Calculated properties

Q: What does DFT-PBE give for AuCuSn2 (R3) (+2% biaxial strain in the (0001) plane, other dimensions held)?
A: The density of states within about 0.4 eV of the Fermi level is 0.395 states/eV per atom, the energy relative to the unstrained cell is 8.174 meV/atom and the mean in-plane stress, positive in tension is 3.053 GPa.

Task: estimate the DFT-PBE result for Ti3Nb3Al2C4 (P3m1) (-2% axial strain in the [11-20] direction).
Answer: density of states within about 0.4 eV of the Fermi level 0.314 states/eV per atom

Task: estimate the rSCAN result for CrFePtAu (Pmm2).
Answer: density of states within about 0.4 eV of the Fermi level 0.571 states/eV per atom and largest spin moment on one atom 3.600 μB

Task: estimate the optB88-vdW result for Mg14AgSb (P-6m2).
Answer: density of states within about 0.4 eV of the Fermi level 0.385 states/eV per atom

Q: What does rev-vdW-DF2 give for In3B5N8 (Pmm2) (under an applied pressure of 1 GPa)?
A: The density of states within about 0.4 eV of the Fermi level is 0.222 states/eV per atom.

Q: What does DFT-PBEsol give for In4Ga2As3Sb3 (Amm2)?
A: The density of states within about 0.4 eV of the Fermi level is 0.313 states/eV per atom.

Task: estimate the PBE+D3(BJ) result for TaSn3Se8 (P2/m).
Answer: density of states within about 0.4 eV of the Fermi level 0.241 states/eV per atom

Q: What does DFT (r2SCAN) give for D8m pentamolybdenum trisilicide (+3% (110) biaxial strain)?
A: The density of states within about 0.4 eV of the Fermi level is 0.632 states/eV per atom.

Q: What does WC give for KYAu10 (P6/mmm)?
A: The density of states within about 0.4 eV of the Fermi level is 0.387 states/eV per atom.

Q: What does DFT (r2SCAN) give for NaMg14Nb (P-6m2) (-1.5% (11-20) biaxial strain)?
A: The density of states within about 0.4 eV of the Fermi level is 0.489 states/eV per atom.

Task: estimate the DFT-PBEsol result for RbAgCuBr4 (P42/mmc).
Answer: density of states within about 0.4 eV of the Fermi level 0.197 states/eV per atom and energy relative to the I-4m2 order 0.412 meV/atom

Task: estimate the PBE+D3(BJ) result for HfSeTe (Cm) (Cm order with 54% unlike pairs).
Answer: density of states within about 0.4 eV of the Fermi level 0.200 states/eV per atom and energy relative to the P3m1 order 7.486 meV/atom

Q: What does GFN1-xTB (tight binding) give for NbWMo2S8 (Pmm2) (under an applied pressure of 1.5 GPa)?
A: The density of states within about 0.4 eV of the Fermi level is 0.316 states/eV per atom.

Q: What does DFT (LDA) give for GeGa4Te7 (P-3m1)?
A: The density of states within about 0.4 eV of the Fermi level is 0.467 states/eV per atom.

Task: estimate the DFT-PBE result for Ti7Ag3Al4 (P4mm).
Answer: density of states within about 0.4 eV of the Fermi level 1.018 states/eV per atom

Q: What does RPBE give for HfZr2N3 (P-6m2)?
A: The density of states within about 0.4 eV of the Fermi level is 0.253 states/eV per atom.

Q: What does DFT-PBE give for CoPtNi2Si4 (P21/m) (+1.6% (001) biaxial strain)?
A: The density of states within about 0.4 eV of the Fermi level is 0.311 states/eV per atom, the energy relative to the unstrained cell is 5.993 meV/atom and the mean in-plane stress, positive in tension is 4.561 GPa.

Task: estimate the DFT (r2SCAN) result for pyrite-type iridium oxide.
Answer: density of states within about 0.4 eV of the Fermi level 0.620 states/eV per atom

Task: estimate the DFT-PBEsol result for Li7Pb2 (Cmmm).
Answer: density of states within about 0.4 eV of the Fermi level 0.203 states/eV per atom

Q: What does DFT (r2SCAN) give for Ta3Ti2V2C7 (R-3m)?
A: The density of states within about 0.4 eV of the Fermi level is 0.336 states/eV per atom.

Task: estimate the DFT-PBEsol result for ZrTiN2 (P2/m).
Answer: density of states within about 0.4 eV of the Fermi level 0.374 states/eV per atom

Q: What does revPBE give for CoWP (Pnma) (+3% shear strain between [100] and [010]) (remark: doubtful: the average over energy may be far from the value at the Fermi level itself, and can even change the other way)?
A: The density of states within about 0.4 eV of the Fermi level is 0.641 states/eV per atom.

Task: estimate the DFT-PBE result for TiTaNb4N6 (P3m1) (+4.5% shear strain between [0001] and [1-100]).
Answer: density of states within about 0.4 eV of the Fermi level 0.288 states/eV per atom, energy relative to the unstrained cell 12.28 meV/atom and shear stress 8.053 GPa

Q: What does DFT (r2SCAN) give for Hf2Zr5CN6 (Cm) (+2.4% (001) biaxial strain)?
A: The density of states within about 0.4 eV of the Fermi level is 0.290 states/eV per atom.